Computed values

| Crystal | Space group | Functional | Remark | Mixing enthalpy with respect to P63/m SiSb₂O₇ and P63/m SiAs₂O₇ [meV atom⁻¹] |
|---|---|---|---|---|
| Si₂Sb₃AsO₁₄ | P3, no. 143 | PBE+D2 | doubtful: it includes the strain energy of another functional's geometry | 7.640 |